Calculated properties

## BAs (F-43m) with C on 3.12% of the As sites (1.1×10²¹ cm⁻³), periodic array of neutral dopants, at the undoped r2SCAN lattice, no spin-orbit coupling
TASK on r2SCAN geometries results
remark: the same calculation in HSE06 missed its lab check
calculated ΔEg (undoped host, same hole density, jellium background): 0.020 eV
optical mass m_opt with the acceptors replaced by host atoms and jellium at the same hole count: 0.312 m0
unscreened plasma frequency ħω_p (undoped host, same hole density, compensating jellium): 2.25 eV

## wurtzite-phase CdS (P6_3mc) with an Cl concentration of 2.8×10²⁰ cm⁻³ (1.39% of the S sites), neutral dopants in a periodic supercell, lattice constants fixed at the undoped r2SCAN+rVV10 values, without SOC
TASK on r2SCAN geometries results
remark: the same calculation in HSE06 missed its lab check
calculated Δ(EC − EV) of the pristine host with the same density n of jellium-compensated electrons: -0.025 eV
optical gap widening in a charged cell of the undoped host with as many extra electrons and a uniform positive background: 0.642 eV
Drude effective mass of the pure host with as many conduction electrons on a homogeneous positive background: 0.330 m0
bare plasma frequency ωp of the dopant-free host with equally many electrons in jellium: 1.08 eV

## iodine-doped SnO2 (space group P42/mnm) with 2.08% of the oxygen substituted (1.1×10²¹ dopant atoms/cm³), neutral dopant array, unrelaxed cell (undoped r2SCAN lattice), site symmetry m, SOC off
LAK on r2SCAN geometries results
remark: the same calculation in HSE06 missed its lab check; another form is close in energy, and other methods may prefer it
calculated Δ(EC − EV) of the pristine host with the same density n of jellium-compensated electrons: -0.002 eV
optical gap widening in a charged cell of the undoped host with as many extra electrons and a uniform positive background: 1.446 eV
Drude effective mass of the pure host with as many conduction electrons on a homogeneous positive background: 0.407 m0
bare plasma frequency ωp of the dopant-free host with equally many electrons in jellium: 1.97 eV

## In-site-doped InSb (F-43m) with 9.0×10²⁰ Zn atoms per cm³ (6.25% of that sublattice), neutral dopants in a periodic supercell, lattice constants fixed at the undoped r2SCAN+rVV10 values, without SOC
r2SCAN meta-GGA results
remark: the same calculation in HSE06 missed its lab check
calculated ΔEg (undoped host, same hole density, jellium background): 0.008 eV
upward shift of the absorption onset energy (pristine host, same hole density, uniform neutralising background): 0.621 eV
optical mass m_opt with the acceptors replaced by host atoms and jellium at the same hole count: 0.404 m0
unscreened plasma frequency ħω_p (undoped host, same hole density, compensating jellium): 1.75 eV

## InGaZnO4 (R3m) with Ta on 4% of the Ga sites (4.9×10²⁰ cm⁻³), crystal with Ga and Zn in separate layers, periodic array of neutral dopants, at the undoped r2SCAN lattice, no spin-orbit coupling
r2SCAN meta-GGA results
remark: the same calculation in HSE06 missed its lab check
calculated Δ(EC − EV) of the pristine host with the same density n of jellium-compensated electrons: -0.002 eV
optical gap widening in a charged cell of the undoped host with as many extra electrons and a uniform positive background: 1.145 eV
Drude effective mass of the pure host with as many conduction electrons on a homogeneous positive background: 0.413 m0
bare plasma frequency ωp of the dopant-free host with equally many electrons in jellium: 1.81 eV

## InAs (F-43m) with Hg on 3.12% of the In sites (5.6×10²⁰ cm⁻³), periodic array of neutral dopants, at the undoped r2SCAN+rVV10 lattice, no spin-orbit coupling
LAK on r2SCAN geometries results
remark: the same calculation in HSE06 missed its lab check
calculated ΔEg (undoped host, same hole density, jellium background): 0.005 eV
upward shift of the absorption onset energy (pristine host, same hole density, uniform neutralising background): 0.357 eV
optical mass m_opt with the acceptors replaced by host atoms and jellium at the same hole count: 0.492 m0
unscreened plasma frequency ħω_p (undoped host, same hole density, compensating jellium): 1.25 eV

## BP (F-43m) with Ge on 6.25% of the P sites (2.7×10²¹ cm⁻³), periodic array of neutral dopants, at the undoped r2SCAN lattice, no spin-orbit coupling
HSE06 on r2SCAN geometries results
remark: this method missed its lab check
calculated ΔEg (undoped host, same hole density, jellium background): -0.044 eV
optical mass m_opt with the acceptors replaced by host atoms and jellium at the same hole count: 0.434 m0
unscreened plasma frequency ħω_p (undoped host, same hole density, compensating jellium): 2.92 eV

## ZnTe (F-43m) with Na on 6.25% of the Zn sites (1.1×10²¹ cm⁻³), periodic array of neutral dopants, at the undoped r2SCAN+rVV10 lattice, no spin-orbit coupling
LAK on r2SCAN geometries results
remark: the same calculation in HSE06 missed its lab check
calculated ΔEg (undoped host, same hole density, jellium background): 0.005 eV
upward shift of the absorption onset energy (pristine host, same hole density, uniform neutralising background): 0.458 eV
optical mass m_opt with the acceptors replaced by host atoms and jellium at the same hole count: 0.552 m0
unscreened plasma frequency ħω_p (undoped host, same hole density, compensating jellium): 1.67 eV

## germanium-doped c-BN (F-43m) (Ge on 6.25% of B sites, 5.3×10²¹ Ge atoms per cm³), periodic charge-neutral doping, pristine r2SCAN lattice constants, SOC not included
TASK on r2SCAN geometries results
remark: the same calculation in HSE06 missed its lab check
calculated Δ(EC − EV) of the pristine host with the same density n of jellium-compensated electrons: -0.117 eV
Drude effective mass of the pure host with as many conduction electrons on a homogeneous positive background: 0.450 m0
bare plasma frequency ωp of the dopant-free host with equally many electrons in jellium: 4.03 eV

## GaAlAs2 (P-4m2) with Cd on 6.25% of the Ga sites (6.8×10²⁰ cm⁻³), ordered alloy, periodic array of neutral dopants, at the undoped r2SCAN lattice, no spin-orbit coupling
r2SCAN meta-GGA results
remark: the same calculation in HSE06 missed its lab check
calculated ΔEg (undoped host, same hole density, jellium background): 0.013 eV
upward shift of the absorption onset energy (pristine host, same hole density, uniform neutralising background): 0.275 eV
optical mass m_opt with the acceptors replaced by host atoms and jellium at the same hole count: 0.486 m0
unscreened plasma frequency ħω_p (undoped host, same hole density, compensating jellium): 1.39 eV

## Sb-site-doped AlSb (F-43m) with 2.7×10²⁰ Si atoms per cm³ (1.56% of that sublattice), neutral dopants in a periodic supercell, lattice constants fixed at the undoped r2SCAN+rVV10 values, without SOC
TASK on r2SCAN geometries results
remark: the same calculation in HSE06 missed its lab check
calculated ΔEg (undoped host, same hole density, jellium background): 0.010 eV
optical mass m_opt with the acceptors replaced by host atoms and jellium at the same hole count: 0.395 m0
unscreened plasma frequency ħω_p (undoped host, same hole density, compensating jellium): 0.967 eV

## hexagonal 2H-WSe2 (P63/mmc) with Se sites 2.08% occupied by P (6.7×10²⁰ dopants/cm³), layered crystal in bulk form, neutral dopant superlattice, r2SCAN+rVV10 cell parameters of the undoped host, SOC excluded
r2SCAN on r2SCAN+rVV10 geometries results
remark: the same calculation in HSE06 missed its lab check
calculated ΔEg (undoped host, same hole density, jellium background): 0.008 eV

## S-substituted AlP (F-43m, P-site dopant fraction 6.25%, dopant concentration 1.5×10²¹ cm⁻³), periodic charge-neutral doping, pristine r2SCAN lattice constants, SOC not included
HSE06 on r2SCAN geometries results
remark: this method missed its lab check
calculated Δ(EC − EV) of the pristine host with the same density n of jellium-compensated electrons: -0.074 eV
Drude effective mass of the pure host with as many conduction electrons on a homogeneous positive background: 0.433 m0
bare plasma frequency ωp of the dopant-free host with equally many electrons in jellium: 2.20 eV

## magnesium-doped InAlP2 (P-4m2) with [Mg_Al] = 1.4×10²¹ cm⁻³ (12.5% of that sublattice), atomically ordered alloy, neutral dopants on a regular lattice, r2SCAN cell of the dopant-free crystal, SOC off
r2SCAN meta-GGA results
remark: the same calculation in HSE06 missed its lab check
calculated ΔEg (undoped host, same hole density, jellium background): 0.054 eV
optical mass m_opt with the acceptors replaced by host atoms and jellium at the same hole count: 0.702 m0
unscreened plasma frequency ħω_p (undoped host, same hole density, compensating jellium): 1.63 eV

## As-site-doped BAs (F-43m) with 5.7×10²⁰ C atoms per cm³ (1.56% of that sublattice), periodic charge-neutral doping, pristine r2SCAN lattice constants, SOC not included
LAK on r2SCAN geometries results
remark: the same calculation in HSE06 missed its lab check
calculated ΔEg (undoped host, same hole density, jellium background): 0.009 eV
optical mass m_opt with the acceptors replaced by host atoms and jellium at the same hole count: 0.338 m0
unscreened plasma frequency ħω_p (undoped host, same hole density, compensating jellium): 1.53 eV

## carbon-doped c-BN (F-43m) (C on 3.12% of N sites, 2.7×10²¹ C atoms per cm³), periodic dopant array, charge state q = 0, cell fixed to the undoped r2SCAN lattice, local symmetry -43m, no SOC
HSE06 on r2SCAN geometries results
remark: this method missed its lab check; another form is close in energy, and other methods may prefer it
calculated ΔEg (undoped host, same hole density, jellium background): -0.022 eV
optical mass m_opt with the acceptors replaced by host atoms and jellium at the same hole count: 0.692 m0
unscreened plasma frequency ħω_p (undoped host, same hole density, compensating jellium): 2.30 eV

## Sb-site-doped GaSb (F-43m) with 5.5×10²⁰ Si atoms per cm³ (3.12% of that sublattice), neutral dopants in a periodic supercell, lattice constants fixed at the undoped r2SCAN+rVV10 values, without SOC
LAK on r2SCAN geometries results
remark: the same calculation in HSE06 missed its lab check
calculated ΔEg (undoped host, same hole density, jellium background): -0.005 eV
upward shift of the absorption onset energy (pristine host, same hole density, uniform neutralising background): 0.466 eV
optical mass m_opt with the acceptors replaced by host atoms and jellium at the same hole count: 0.326 m0
unscreened plasma frequency ħω_p (undoped host, same hole density, compensating jellium): 1.52 eV

## Sn-substituted InAs (F-43m, As-site dopant fraction 6.25%, dopant concentration 1.1×10²¹ cm⁻³), neutral dopants in a periodic supercell, lattice constants fixed at the undoped r2SCAN+rVV10 values, without SOC
r2SCAN meta-GGA results
remark: the same calculation in HSE06 missed its lab check
calculated ΔEg (undoped host, same hole density, jellium background): 0.021 eV
upward shift of the absorption onset energy (pristine host, same hole density, uniform neutralising background): 0.573 eV
optical mass m_opt with the acceptors replaced by host atoms and jellium at the same hole count: 0.504 m0
unscreened plasma frequency ħω_p (undoped host, same hole density, compensating jellium): 1.74 eV

## As-site-doped AlAs (F-43m) with 3.4×10²⁰ Te atoms per cm³ (1.56% of that sublattice), periodic charge-neutral doping, pristine r2SCAN lattice constants, SOC not included
r2SCAN meta-GGA results
remark: the same calculation in HSE06 missed its lab check
calculated Δ(EC − EV) of the pristine host with the same density n of jellium-compensated electrons: -0.005 eV
Drude effective mass of the pure host with as many conduction electrons on a homogeneous positive background: 0.376 m0
bare plasma frequency ωp of the dopant-free host with equally many electrons in jellium: 1.12 eV

## GaSb (F-43m) with Si on 1.56% of the Sb sites (2.7×10²⁰ cm⁻³), periodic array of neutral dopants, at the undoped r2SCAN+rVV10 lattice, no spin-orbit coupling
LAK on r2SCAN geometries results
remark: the same calculation in HSE06 missed its lab check
calculated ΔEg (undoped host, same hole density, jellium background): -0.003 eV
upward shift of the absorption onset energy (pristine host, same hole density, uniform neutralising background): 0.317 eV
optical mass m_opt with the acceptors replaced by host atoms and jellium at the same hole count: 0.311 m0
unscreened plasma frequency ħω_p (undoped host, same hole density, compensating jellium): 1.10 eV

## γ-InSe in space group R3m with Cd on 6.25% of its In sites, N(Cd) = 1.1×10²¹ cm⁻³, 3D bulk layered phase, charge-neutral ordered dopants, site bonded to 3 Se and 1 In, lower half of its layer along z, undoped r2SCAN+rVV10 cell, 3m dopant site, no spin-orbit
HSE06 on r2SCAN+rVV10 geometries results
remark: this method missed its lab check; another form is close in energy, and other methods may prefer it
calculated ΔEg (undoped host, same hole density, jellium background): -0.054 eV
upward shift of the absorption onset energy (pristine host, same hole density, uniform neutralising background): 0.900 eV
optical mass m_opt with the acceptors replaced by host atoms and jellium at the same hole count: 0.616 m0
unscreened plasma frequency ħω_p (undoped host, same hole density, compensating jellium): 1.54 eV

## hexagonal 2H-MoSe2 (P63/mmc) with Se sites 2.08% occupied by Br (6.7×10²⁰ dopants/cm³), layered crystal in bulk form, neutral dopant superlattice, r2SCAN+rVV10 cell parameters of the undoped host, SOC excluded
LAK on r2SCAN+rVV10 geometries results
remark: the same calculation in HSE06 missed its lab check
calculated Δ(EC − EV) of the pristine host with the same density n of jellium-compensated electrons: 0.000 eV